Simulation summary

| formula | symmetry | functional | mean distance from the Nb site to its 4 nearest neighbours [Å] |
|---|---|---|---|
| monoclinic Nb2TaC2 | C2/c, No. 15 | r2SCAN | 2.209 |